DFT results

HSE06 run on ZnTeO4 (P2/c, #13) finished: phonon thermal conductivity in the direction of highest conductivity at 300 K from HSE06 Boltzmann transport calculations = 5.98 W/m-K
HSE06 run on PtVO4 (I41md), temperature: 300 (remark: without scattering by spins) finished: phonon thermal conductivity in the direction of highest conductivity at 300 K from HSE06 Boltzmann transport calculations = 27.97 W/m-K, average isotopically pure lattice thermal conductivity at 300 K (BTE, HSE06) = 21.83 W/m-K, 300 K lattice thermal conductivity (LTC) along a from the Peierls–Boltzmann equation using HSE06 = 18.67 W/m-K, κph,b (300 K, HSE06 BTE) = 18.67 W/m-K, lattice thermal conductivity along the c axis at 300 K (BTE, HSE06) = 27.97 W/m-K
HSE06 run on rutile SnO2, temperature: 300 finished: phonon thermal conductivity in the direction of highest conductivity at 300 K from HSE06 Boltzmann transport calculations = 61.29 W/m-K, average isotopically pure lattice thermal conductivity at 300 K (BTE, HSE06) = 49.54 W/m-K, four-phonon scattering fraction for heat-carrying phonons at 300 K (BTE, HSE06) = 3.3 %, MFP below which phonons contribute 50% of κ_lat at 300 K (HSE06, BTE) = 83.6 nm, 300 K lattice thermal conductivity (LTC) along a from the Peierls–Boltzmann equation using HSE06 = 39.72 W/m-K, κph,b (300 K, HSE06 BTE) = 39.72 W/m-K [observed: thermal conductivity = 55 W/(m K) (rutile, in the basal plane)]
HSE06 run on HfPtSi (F-43m, #216), temperature: 300 finished: phonon thermal conductivity in the direction of highest conductivity at 300 K from HSE06 Boltzmann transport calculations = 28.05 W/m-K, average isotopically pure lattice thermal conductivity at 300 K (BTE, HSE06) = 29.11 W/m-K, four-phonon scattering fraction for heat-carrying phonons at 300 K (BTE, HSE06) = 5.8 %, MFP below which phonons contribute 50% of κ_lat at 300 K (HSE06, BTE) = 132.3 nm, 300 K lattice thermal conductivity (LTC) along a from the Peierls–Boltzmann equation using HSE06 = 28.05 W/m-K, κph,b (300 K, HSE06 BTE) = 28.05 W/m-K